Computed values

a-Hf₂Si₂O₅N₂, one N2 molecule, at one cell's bottleneck, in a ring of 1 Hf, 5 Si, 4 N and 2 O atoms, centred 2.15 Å from the nearest atom of the undisturbed glass, closest contact N to O 2.32 Å / PBE0-D3(BJ) on r²SCAN+rVV10 geometries (remark: not checked against measurements; a learned potential made the glass; for the intact gas, which may also react with the glass) / barrier to permeation (highest point of the easiest path through the glass, relative to the free gas) 2.46 eV / barrier to diffusion (highest point of the easiest path through the glass, relative to the lowest site) 2.16 eV
amorphous GeSe2, one Xe atom, at one cell's bottleneck, centred 2.23 Å from the nearest atom of the undisturbed glass, closest contact Xe to Se 3.33 Å / r²SCAN on r²SCAN+rVV10 geometries (remark: not checked against measurements; a learned potential made the glass; what the saddle joins is unconfirmed; counted from a lower form of the glass; the top is approximate, as no saddle converged) / barrier to permeation (highest point of the easiest path through the glass, relative to the free gas) 2.02 eV / barrier to diffusion (highest point of the easiest path through the glass, relative to the lowest site) 1.82 eV